Simulation summary

According to DFT (r2SCAN), FePt2 (space group Immm) has a cell volume per atom of 14.5 Å³/atom.
At the r2SCAN+rVV10 level, C$_{14}$H$_{20}$N$_2$O$_4$ (space group C2/c) shows an average electron effective mass of 7.10 m_0.
At the DFT (r2SCAN) level, SrPt$_3$Sb$_2$ (space group C2/m) shows a DOS at the Fermi level of 0.45 per eV per atom.
At the DFT (r2SCAN) level, Fe$_2$AlB$_2$ MAB phase shows a (ρλ)_max (worst transport axis) of 45.7 ×10⁻¹⁶ Ω m² and a spin polarisation of the current of 98 %.
According to DFT (r2SCAN), Cs$_2$Rb$_3$KF$_6$ (space group C2/m) has an average electron effective mass of 0.48 m_0.
At the DFT (r2SCAN) level, LaPd6Al4 (space group P-6m2) shows an Al 3p orbital occupancy per atom of 2.0 and a DOS-weighted average of E − E$_F$ over occupied Al 3p states of -3.49 eV.
At the DFT (r2SCAN) level, Pt$_6$Cu$_5$Ge (space group Cmmm) shows a cell volume per atom of 13.6 Å³/atom.
According to r2SCAN+U, FeB$_2$O$_4$ (space group P-1) has a Fe 3d orbital occupancy per atom of 6.2, a mean energy of the filled iron 3d states measured from the valence band edge of -3.34 eV, a B 2p orbital occupancy per atom of 1.0, a mean energy of the filled boron 2p states measured from the valence band edge of -7.04 eV, an O 2p orbital occupancy per atom of 5.0 and a mean energy of the filled oxygen 2p states measured from the valence band edge of -5.00 eV.
According to DFT (r2SCAN), Ba$_2$UBe$_2$P$_4$ (space group C2/m) has a DOS at the Fermi level of 0.16 per eV per atom.
At the DFT (r2SCAN) level, YbPdSn$_2$ (space group Cmcm) shows a L* of 78, a CIELAB a* (+ red, − green) of -2, a yellowness (b*) of 2 and a chroma (C*$_{ab}$) of 3.
At the r2SCAN with spin–orbit coupling level, SrO2 (space group Immm) shows an energy separation of the spin-split valence bands of 0.00 meV, a valence-band spin-splitting coefficient α of 0.00 eV Å, a CB spin splitting of 0.00 meV and a spin-splitting coefficient α$_{CB}$ of 0.00 eV Å.
According to r2SCAN+rVV10, CrZr$_3$S$_8$ (space group R-3m) has a second-order elastic constant C$_{11}$ of 114 GPa, a second-order elastic constant C$_{12}$ of 30.5 GPa, a second-order elastic constant C$_{13}$ of 19.5 GPa, a second-order elastic constant C$_{33}$ of 36.2 GPa, a second-order elastic constant C$_{44}$ of 2.0 GPa and a second-order elastic constant C$_{14}$ of -0.1 GPa.
According to r2SCAN shifted to the HSE06 gap, CdGaTaO5 (space group C2/c) has a lowest photon energy with direct absorption coefficient α$_{dir}$ ≥ 1 μm⁻¹ of 4.51 eV, a calculated absorption threshold measured from the band-gap energy of 0.38 eV, a lowest photon energy with direct absorption coefficient α$_{dir}$ ≥ 10 μm⁻¹ of 5.21 eV, a direct contribution to the absorption coefficient at 589 nm of 0.00 per μm and an ideal solar conversion efficiency of a 0.5 micron thick PV cell without phonon-assisted absorption of 0.0 %.
According to DFT (r2SCAN), La$_4$CoSnSb (space group Cmcm) has a principal EFG component V$_{zz}$ at the Sb site of -3.43 ×10²¹ V/m², an asymmetry parameter of the electric field gradient at Sb of 0.25, a magnitude of C$_Q$(Sb) of 45.1 MHz and a Sb NQR frequency ν$_{NQR}$ (highest line) of 13.4 MHz.
At the DFT (r2SCAN) level, RhPtSn (space group P6$_3$/mmc) shows an abs. cross section per particle volume (small sphere in water, 400–700 nm) of 18 μm²/μm³ and an abs. cross section per particle volume (small sphere in water, 700–1350 nm) of 5.8 μm²/μm³.
At the r2SCAN+rVV10 level, ZrBi$_2$ (space group I4/mcm) shows a cell volume per atom of 26.3 Å³/atom.